Computed values

Fe-langasite Sr3Fe3Si2NbO14, antimony atom occupying a silicon lattice site, 1 of 6 replaced / LDA (remark: not the ground state) / cell spin magnetic moment: 44 μB / maximum site-projected spin moment: 3.873 μB
orthorhombic KO (Cmce), (1 1 0) surface, 4.8 Å thick film / HSE06 / computed minimum direct band gap: 2.262 eV
ScMoC2 (P63/mmc), (11-20) surface, 7.8 Å film / r2SCAN+rVV10 / average DOS within approximately ±0.2 eV of the Fermi level: 0.560 states/eV per atom
trigonal Al3Pd2IrY3 (P31m), neutral aluminum-on-yttrium antisite, 27-atom supercell, referenced to the pure elements / rev-vdW-DF2 (remark: doubtful: it includes the strain energy of another functional's geometry) / ΔEf: 1.10 eV
monoclinic Fe2Cs6O5 (Cm), rubidium atom occupying a cesium lattice site (18-fold site), 1 of 12 replaced / r2SCAN / lattice parameter along the a axis: 7.468 Å / b-axis lattice constant: 12.24 Å / lattice constant c: 7.316 Å / average distance from the impurity site to the 2 nearest atoms: 2.960 Å / relative variation of the volume per atom: -1.079 %
ScCoH3 (Cmcm), neutral H vacancy (4-fold site), 40-atom cell, from the pure elements / r2SCAN (remark: doubtful: it includes the strain energy of another functional's geometry) / ΔEf: 0.79 eV
rhombohedral InZnF6 (R-3) / PBEsol / min. optical phonon freq. at Γ (imag. as negative): 95.02 1/cm
D0a Ni3Mo, (0 0 1) surface, 8.8 Å thick film / r2SCAN / surface energy σ: 2.92 J/m²